At the ωB97M-V//ωB97X-D3(BJ) level, the gas-phase dissociative ionization e⁻ + GaMe2(OAc) → GaMe2 + OAc⁺ (rearranged) + 2 e⁻ (remark: not checked against measurements) shows a thermochemical threshold at 0 K of 12.68 eV.
At the RPBE + harmonic transition-state theory on rescaled rev-vdW-DF2 geometries and vibrations level, penetration of atomic hydrogen into the silicon-terminated (112) surface of tetragonal-phase WSi$_{2}$ (1.2 H atoms/nm², from its most stable site up to 2.15 Å deep to that 2.15 to 4.3 Å deep, no tunneling) (remark: not checked against measurements) shows a log₁₀(k/s⁻¹) at 200 °C of 9.1, a log₁₀(k/s⁻¹) at 300 °C of 9.8 and a log₁₀(k/s⁻¹) at 400 °C of 10.3.
According to PBE0-D3(BJ)/SMD//B3LYP-D4, the aqueous cleavage of the Ge-Si bond of Ge(SiH3)(OH)2-SiH3 (a cluster model of SiGe) by F⁻ (3 further explicit waters, etchant at 1 mol/L, associative path) (remark: this method missed its lab check; the change with temperature is unreliable; ωB97M-V's barriers for Ge and SiGe are far above those from measured etch rates) has a log10 of the Eyring rate constant per bond (s⁻¹) at 80 °C and 1 M etchant of -6.9.
According to transition-state theory on rev-vdW-DF2//r2SCAN+rVV10 (no better than guessing on published processes), the initial uptake of tricarbonyl(trimethylenemethane)ruthenium after the inhibitor (dimethylamino)trimethylsilane (100 Pa; a layer with a one-molecule gap in each cell wherever it stays) on Si0.5Ge0.5(100)-(2×1), with one H on each dimer atom versus amorphous SiO2 with 4.1 OH per nm² (precursor at 10 Pa) (remark: this method missed its lab check on sticking probabilities; first steps on ideal surfaces, not a film's selectivity; one patch of a glass that a learned potential made; the reference surface relaxed to a lower form; the slab has a lower form; this approach missed its lab check on selectivity; uptake on H-terminated SiGe is rough; uptake on SiO2 is rough) has a log10 of the uptake rate on H-terminated SiGe over that on SiO2 (150 °C) of 2.7.
According to r2SCAN+rVV10, the 180° DW on (110) in o-HfO$_{2}$ (Pca21) (with the tetragonal pattern reversed and the polar layers shifted by half a cell) (remark: not checked against measurements) has a domain wall energy of 790.9 mJ/m², a rigid-wall hopping barrier for one step, O staying in its cation tetrahedron of 134.8 mJ/m², a difference in polarization between the two sides of the wall, O staying in its cation tetrahedron of 108.0 μC/cm2 and a dilatation normal to the domain wall of 1 pm.
At the DFT-PBEsol level, Ta$_{36}$Si$_{54}$N$_{10}$ as a non-crystalline solid (melt-quenched) (remark: a learned potential made the glass) shows a density (ρ) of 9.06 g/cc.
According to hybrid DFT (HSE06), a Ru atom occupying a B lattice site in Al$_{7}$BN$_{8}$ [Cm] (an ordered alloy) has an emission linewidth at 300 K for hole capture by the -1 charge state of 0.60 eV.
According to r2SCAN-D4//ωB97X-D3(BJ), the gas-phase ion-pair dissociation e⁻ + RuOBr → RuO⁺ + Br⁻ + e⁻ (remark: not checked against measurements; a ground state's spin is unsure) has a thermochemical threshold at 0 K of 9.03 eV.
According to binary-encounter-Bethe (BEB) theory on Hartree-Fock orbitals with an ωB97M-V threshold, gaseous BCl3 (name: boron trichloride) (remark: not checked against measurements) has a maximum total electron-impact ionization cross section of 10.4 Å² and an electron energy E$_{max}$ at peak ionization cross section of 72 eV.
According to optB88-vdW//rev-vdW-DF2, *Mo(CH$_{3}$)F$_{4}$ + *H → *MoF$_{4}$ + *CH$_{4}$ on Mo(110) (remark: this method puts whole depositions too far uphill) has a reaction energy with each species adsorbed separately of -0.17 eV.
At the optB88-vdW//rev-vdW-DF2 level, the reaction C2H6* → C2H5* + H* on Si-terminated NbSi2(10-12) (remark: not checked against measurements) shows a reaction energy with each species adsorbed separately of -0.32 eV.
According to ωB97M-V/SMD//B3LYP-D4, TS2 of the aqueous Si(OH)F$_{2}$-OSi(OH)$_{3}$ + H2O reaction (Si–O cleavage, cluster model of SiO$_{2}$) (3 further explicit waters, in pure water, associative path; at this point: H transfer) has a Si–O(leaving group) Wiberg bond index of 0.66, a central Si atomic charge (IAO) of 1.98 e and an IAO partial charge of the leaving oxygen atom of -1.03 e.
According to scalar-relativistic MP2, the nickel–lead neutral-atom pair in isolation (lowest electronic state found, relative to the separate atoms) (remark: not checked against measurements; lacks spin-orbit coupling, which matters here) has a pair potential V(r) at r = 1 Å of 192.1 eV and a pair potential V(r) at r = 1.1 Å of 120.9 eV.
According to DFT (r2SCAN), the complex formed by substitutional As and a Cl interstitial in diamond cubic silicon (in its lowest form at each charge) has a relaxation volume ΔV$_{rel}$ of the 0 charge state of 21.7 Å^3, a lower bound over defect orientations of the formation energy change per unit tensile biaxial strain in the (001) plane, defect charge 0 of -180 meV/%, a maximum dE_f/dε over defect orientations for biaxial tensile strain in the (001) plane, charge state 0 of -159 meV/%, a minimum ∂E$_{form}$/∂ε over orientations, uniaxial tension along [110] with lateral relaxation, charge state 0 of -185 meV/% and a dE_f/dε for uniaxial stress ∥ [110] (ε > 0 in tension, q = 0, max. over orientations) of 17 meV/%.
At the HSE06 ΔSCF level, a Ge atom (bonded to 2 Si at 2.42 to 2.53 Å and 1 Ge at 2.47 Å; 2.0 Å from the defect's centre; 6.3 Å into the Si0.75Ge0.25 from the interface) at a Si vacancy (charge 0; 4.5 Å into the Si0.75Ge0.25 from the interface) in a stack of SiO2 on Si0.75Ge0.25(110) strained to Si (remark: atoms' shifts narrowly missed their lab check; one small model of the interface) shows a Ge 2p BE shift (reference: mean line position inside defect-free Si$_{0.75}$Ge$_{0.25}$) of 0.11 eV.
According to PBEsol on HSE06 geometries, a N interstitial in ZB gallium arsenide (charge 0, spin 1/2, about C2v symmetry, nucleus: As with 4 Ga at 2.43 to 2.46 Å, 3.67 Å from the atom with the most spin, mean of 4 alike) (remark: the isotropic part lacks core polarization; in a test radical the isotropic part was over 25% off the all-electron value) has a ⁷⁵As isotropic hyperfine coupling constant a$_{iso}$ of 38.0 MHz and a ⁷⁵As anisotropic hyperfine constant b (A∥ = a + 2b) of 8.12 MHz.
At the harmonic transition-state theory on r2SCAN+rVV10//rev-vdW-DF2 level, Ta(CH$_{3}$)(NH$_{3}$)Cl$_{2}$(ads) → Ta(NH$_{3}$)Cl$_{2}$(ads) + CH$_{3}$(ads) on ε-TaN(10$\bar{1}$1) (N termination) (remark: the same calculation in rev-vdW-DF2 missed its lab check on barriers) shows a 200 °C forward rate constant, log10(k/s⁻¹) of 9.3, a 300 °C forward rate constant, log10(k/s⁻¹) of 10.1, a 400 °C forward rate constant, log10(k/s⁻¹) of 10.7 and a lg(k$_{rev}$/s⁻¹) at 300 °C, site-normalised, unit coverages of 4.8.
At the PBEsol on r2SCAN+rVV10 geometries level, the short-circuited Ag(111)/Pca2_1-HfO$_{2}$(001)/Ag(111) heterostructure (8 cation planes thick, fcc Ag strained to fit the film, abrupt single-domain model, polarization counted from cubic fluorite) (remark: the same calculation in r2SCAN+rVV10 missed its lab check; includes any change in the interface's bonding) shows a change in electron barrier height on polarisation reversal (pointing away from the electrode minus towards it) of 0.38 eV.
According to r2SCAN+rVV10, the etch step (*O)SiF3 + H2O(g) → *OH + SiF3(OH)(g) (H2O breaking the last Si-O back bond) on α-cristobalite SiO$_{2}$ cut along the (101) plane and hydroxylated to 4.9 Q³ Si–OH groups per nm² (1.63 nm² cell) has a final-state length of the newly formed O–H bond of 0.96 Å.
According to scalar-relativistic r2SCAN, the hydrogen–molybdenum neutral-atom pair in isolation (lowest electronic state found, spin-unrestricted) has a number of excess majority-spin electrons at a distance of 0.6 Å of 5, a number of excess majority-spin electrons at a distance of 0.7 Å of 5, a number of excess majority-spin electrons at a distance of 0.8 Å of 5, a number of excess majority-spin electrons at a distance of 0.9 Å of 5, a number of excess majority-spin electrons at a distance of 1 Å of 5 and a number of excess majority-spin electrons at a distance of 1.1 Å of 5.
According to r2SCAN molecular dynamics, one impact of a neutral 25 eV Ar atom on free sheet of graphene (incident along the normal, on a line that passes 1.10 Å from C at the top and 1.11 Å from C at the top, slab at 0 K) (remark: one trajectory, not a mean) has a maximum Ar penetration depth (measured from the highest target atom, negative above it) of -0.85 Å, a smallest projectile–C internuclear distance during the collision of 1.83 Å and an energy of the most energetic C recoil in the target of 2.69 eV.
At the r2SCAN+rVV10 level, wurtzite AlN alloyed with Er at 8.33% of the cation sites (stress-free, one quasi-random Al44Er4N48 cell, single domain) (remark: not checked against measurements) shows a 33 component of the piezoelectric stress tensor e of 1.69 C m⁻², a 31 component of the piezoelectric stress tensor e of -0.65 C m⁻², a 15 component of the piezoelectric stress tensor e of -0.32 C m⁻² and an e$_{31}$,f of -1.25 C m⁻².
At the DFT (r2SCAN) level, 4H-SiC (P63mc) doped with tin to 1.0×10²¹ cm⁻³ (2.08% of the silicon sites) (periodic array of neutral dopants, site beside 4 C (hexagonal), at the undoped r2SCAN lattice, site symmetry 3m) (remark: not checked against measurements; another form is close in energy, and other methods may prefer it) shows a relative change in lattice parameter c on relaxing the cell of 0.325 %, a strain ⊥ c expected on cell optimisation of 0.329 %, a linear lattice dilation per unit dopant density of 3.25 Å^3 and a computed energy gap change attributable purely to doping-induced lattice strain of 0.001 eV.
At the r2SCAN+rVV10 level, cubic zinc-blende Al$_{0.75}$Sc$_{0.25}$N with Si substituted on 18.8% of the cation sites and 6.25% of the cation sites left vacant for charge compensation (stress-free, one quasi-random Al24Sc12Si9N48 cell) (remark: not checked against measurements) shows an energy referenced to the wurtzite polymorph of 62.5 meV per formula unit.
At the r2SCAN+rVV10 level, a free-standing brookite TiO$_{2}$(100) slab with 6 cation layers (indexed on a 9.2 × 5.4 × 5.1 Å cell, with 1 H2O taken up on each face per 28 Å² cell) (remark: not checked against measurements) shows a ⟨M–O⟩ bond length of 2-coordinated surface O atoms of 1.86 Å, a mean Bader charge q$_{B}$ of μ_2-O at the surface of -1.12 e, a ⟨M–O⟩ bond length of 3-coordinated surface O atoms of 1.95 Å, a mean Bader charge q$_{B}$ of μ_3-O at the surface of -1.17 e, a mean d(M–H$_{2}$O) for surface H$_{2}$O bonded to 1 cation of 2.12 Å and a net Bader charge averaged over surface H$_{2}$O units each bonded to 1 metal ion of 0.04 e.
According to DFT-PBEsol, O at the Σ27 (115)[1-10] symmetric tilt grain boundary in fcc Cu (1.0 solute atoms per nm²) (remark: the same calculation in r2SCAN missed its lab check; may depend on the cell's size) has a most negative segregation energy among the sites, from the most stable site in bulk Cu (negative = attractive) of -0.81 eV.
At the DFT (r2SCAN) level, a Zn atom (bonded to 4 O; 3.52 Å from the defect) at an O vacancy (charge +2; the missing O was bonded to 1 In, 1 Ga and 2 Zn; nearest metals Zn at 2.1 Å, Zn at 2.2 Å, In at 2.4 Å, Ga at 2.5 Å and In at 3.0 Å) in amorphous InGaZnO_x (In/Ga/Zn molar ratio 2/1/3) (remark: not checked against measurements; a learned potential made the glass; without the cell's charged background, about 0.2 eV higher per unit of positive charge; with the core hole its sign may differ) shows a Zn 1s XPS binding energy shift (initial-state approximation) referenced to the mean of all Zn sites in the defect-free film of 0.15 eV and an initial-state Zn 1s core-level binding energy shift relative to the same atom in the defect-free structure of 0.17 eV.
According to ωB97M-V//ωB97X-D3(BJ), the gas-phase ion-pair dissociation e⁻ + CuFCl → CuF⁺ + Cl⁻ + e⁻ (remark: not checked against measurements) has a thermochemical threshold at 0 K of 9.66 eV.
At the B2GP-PLYP-D3(BJ)//ωB97X-D3(BJ) level, the gas-phase ion-pair formation e⁻ + Ge(SMe)4 → Ge(SMe)3⁺ + SMe⁻ + e⁻ (remark: not checked against measurements) shows a thermochemical threshold at 0 K of 7.61 eV.
At the DFT (r2SCAN) level, amorphous indium niobium oxide with In:Nb = 5:1 (remark: a learned potential made the glass; not checked against measurements; sensitive to soft modes) shows an ionic part of the static dielectric constant of 15.0.
At the rev-vdW-DF2//r2SCAN+rVV10 level, the reaction AlH* + 2 F* → Al vacancy + AlHF2(g) at a top Al atom (originally bonded to 3 F and 3 O) on fluorinated α-phase Al$_{2}$O$_{3}$(0001) with 10.2 F per square nanometre (in a rebuilt form of the surface, 1.37 nm² cell) (remark: not checked against measurements; a state may be metastable; the starting site has a lower form; the surface has many rebuilt forms, and lower ones may exist) shows an etch product desorption energy of 3.83 eV.
According to transition-state theory on optB88-vdW//r2SCAN+rVV10, the reaction Hf(NMe2)4 → Hf(NMe2)3* + NMe2* (Hf(NMe2)4 = tetrakis(dimethylamido)hafnium) at a full inhibitor layer of butanethiol (bound by BuSH → C4H9S* + H*; 5.1 per nm²) on bare C54-phase TiSi$_{2}$(001) (1.57 nm² cell, gas at 10 Pa) (remark: not checked against measurements; a surface atom is drawn up, over an unknown barrier; from a constrained structure, not a true saddle; includes a rearrangement of the surface; other bonds change too; the final products' energy is unknown; the inhibitors move aside, over an unknown barrier; the slab has a lower form; with estimated vibrations) has a log10 of net reaction events per site per second at 150 °C, disregarding competing reactions of -39.7, a log10 of net reaction events per site per second at 250 °C, disregarding competing reactions of -33.5 and a log10 of net reaction events per site per second at 350 °C, disregarding competing reactions of -29.3.